DFT results

AlBa2TlS4 [Pnma, No. 62], (011) slab by HSE06, with the vacuum from r²SCAN+rVV10 => HSE06 ionization potential of the most stable surface 5.95 eV
TiTeO5 [P21/c], (010) surface by HSE06, as a correction to r²SCAN+rVV10 => HSE06 ionization potential of the most stable surface 9.46 eV, E_vac − E_C (HSE06) 5.81 eV